transition-state theory on r2SCAN+rVV10 gives a single W atom adsorbed on Cu(110) (remark: this method missed its lab check on barriers; the adatom is metastable, as it's lower once it enters or rearranges the surface; functionals disagree on its spin; the prefactor is assumed, and may be tenfold off; only a scale, as the barrier is under 3 kT) a hopping rate per path in the easiest direction at 250 °C of 3.3e+11 s⁻¹ and a hopping rate per path in the easiest direction at 400 °C of 5.5e+11 s⁻¹.
transition-state theory on r2SCAN+rVV10 gives a single Cu adatom on one layer of pseudomorphic Re on Ru(0001) (remark: not checked against measurements; the added element's arrangement is assumed) a hopping rate per path in the easiest direction at 25 °C of 9.4e+09 s⁻¹, a hopping rate per path in the easiest direction at 100 °C of 2.8e+10 s⁻¹ and a hopping rate per path in the easiest direction at 250 °C of 9.4e+10 s⁻¹.
transition-state theory on r2SCAN+rVV10 predicts that a single Mo adatom on W(110) with Al in a quarter of its top layer (remark: not checked against measurements; the added element's arrangement is assumed) has a hopping rate per path in the easiest direction at 25 °C of 1.4e-13 s⁻¹, a hopping rate per path in the easiest direction at 100 °C of 1.8e-08 s⁻¹, a hopping rate per path in the easiest direction at 250 °C of 0.012 s⁻¹ and a hopping rate per path in the easiest direction at 400 °C of 21 s⁻¹.
transition-state theory on r2SCAN+rVV10 predicts that a single Cu adatom on one layer of pseudomorphic W on Mo(110) (remark: not checked against measurements; the added element's arrangement is assumed) has a hopping rate per path in the easiest direction at 25 °C of 1.9e+06 s⁻¹, a hopping rate per path in the easiest direction at 100 °C of 2.7e+07 s⁻¹, a hopping rate per path in the easiest direction at 250 °C of 5.6e+08 s⁻¹ and a hopping rate per path in the easiest direction at 400 °C of 3e+09 s⁻¹.